## cubic SiC in F-43m, As_Si at the Si core of the 90° Shockley partial dislocation, Burgers vector 1/6⟨112⟩, line along ⟨110⟩, glide plane (111), core structure: glide set, with the double-period reconstruction, one defect per 12.3 Å of line
DFT (r2SCAN) results
remark: this method missed its lab check in Si
binding energy to the dislocation (positive if they attract, charge +1): 0.91 eV